First-principles data

YOI/MoxW1−xTe2 (x = 0.25) heterobilayer by HSE06 with r²SCAN's spin-orbit shift -> calculated bandgap of Mo0.25W0.75Te2 1.22 eV, calculated bandgap of YOI 4.44 eV